Simulation summary

threefold F in HfO2, 4 nm on 1.6 nm of SiO2 with a dipole of +0.2 V by VASP (PBEsol, Makov-Payne) -> E_bind 0.000 eV, log10 Vt shift (mV) -0.561, decimal logarithm of the gate current per unit area in amperes per square centimetre -5.32, log₁₀ RTN (µV) 2.47